Calculated properties

formula & symmetry & theory & D(E) averaged from about 0.2 eV below to about 0.2 eV above EF [states/eV per atom] \\
\hline
CuCoSn4 & I422 & r2SCAN meta-GGA & 0.556 \\